Computed values

FeNi5 (P-3m1) was studied in DFT (PBE), where its formation energy equals -0.01 eV atom⁻¹. Within PW91, W2MoIrO8 (Cmm2) is found to have a formation energy of -1.80 eV atom⁻¹. Within PET-OMAD-S (machine-learned potential), Ga5AlBi6 (P3m1) is found to have a formation energy of 0.07 eV atom⁻¹. WReS2Se2 (P3m1) was studied in vdW-DF2 (remark: doubtful: it includes the strain energy of another functional's geometry), where its formation energy equals -0.28 eV atom⁻¹. CdMnSeTe (I-4m2) was studied in DFT (PBE) (remark: not the ground state), where its formation energy equals -0.38 eV atom⁻¹. AuGaTe2 (P-3m1) was studied in DFT (r2SCAN), where its formation energy equals -0.05 eV atom⁻¹. Within DFT (PBEsol), Au2Ag3Pd3In2 (Pm) (Pm order with 67% unlike pairs) is found to have a formation energy of -0.09 eV atom⁻¹. NaCuSe (P4/nmm) was studied in DFT (PBEsol), where its formation energy equals -0.58 eV atom⁻¹. Pb3Ge2 (R-3m) was studied in MACE-MPA-0 (machine-learned potential) (remark: doubtful: it includes the strain energy of another functional's geometry), where its formation energy equals 0.22 eV atom⁻¹. TaPtS4 (P2/m) was studied in PBE+D3(BJ), where its formation energy equals -0.68 eV atom⁻¹. Within SevenNet-l3i5 (machine-learned potential), InGaAl2O6 (R3) is found to have a formation energy of -2.31 eV atom⁻¹. CdZn3S3Se (P3m1) was studied in DFT (PBEsol), where its formation energy equals -0.70 eV atom⁻¹.